Computed values

We ran r2SCAN on HSE06 geometries on P on the Si site in alpha-quartz SiO2 (charge state 0, total spin 1/2, approximate point group C2) (remark: this charge is never the stable one) and found that its total net spin on oxygen atoms is 0.46 electrons, its total net spin on phosphorus atoms is 0.53 electrons and its total net spin on silicon atoms is 0.01 electrons.

When a Zn atom (with a share of the trapped electrons; neighbours O at 1.96 and 2.00 Å; nearest metal Ga at 2.49 Å; 1.65 Å from the defect) at an O vacancy (charge 0; the missing O was bonded to 2 Ga and 2 Zn; nearest metals Ga at 1.4 Å, Zn at 1.6 Å, Zn at 2.3 Å, Ga at 2.4 Å and Zn at 3.5 Å) in InGaZnO4 (amorphous) is calculated with r2SCAN ΔSCF (remark: not checked against measurements; a learned potential made the glass), the Zn 2p core-level binding energy shift relative to the Zn average in the defect-free film is 0.29 eV.

We ran r2SCAN+rVV10 on a Hf atom (in Cl3Hf; bonded to 3 Cl, and to N and 2 O of the surface) of the adsorbed product of the step N-H* + HfCl4 → N-HfCl3* + HCl on aminated (001) surface of monoclinic HfO2 with 3.8 bridging NH2 and 3.8 bridging OH groups per nm² (adsorbate coverage of 0.95 per nm²) (remark: the surface is metastable, as it has a lower form; the product may have lower forms) and found that its shortest Hf–Cl bond is 2.35 Å, its max. Hf-Cl bond distance is 2.51 Å, its length of the Hf-N bond to the substrate is 2.06 Å, its shortest Hf–O bond length to the surface is 2.10 Å, its maximum Hf–O bond distance to the substrate is 2.35 Å and its height above the topmost non-hydrogen atom of the adsorbate-free surface is 1.1 Å.

We ran r2SCAN ΔSCF on r2SCAN+rVV10 geometries on a C atom (in C2H6Si; bonded to 3 H and Si, and to Mo of the surface) of the adsorbed product of the step SiMe3* → SiMe2* + Me* (earlier: SiMe3(NMe2) dissociates at its bond to NMe2) on bare Mo(110) (coverage 0.89 per nm²) (remark: its lab check passed, but had no case like this; the product may have lower forms) and found that its C 1s core-level binding energy relative to EF (calibrated against one experimental peak) is 283.98 eV.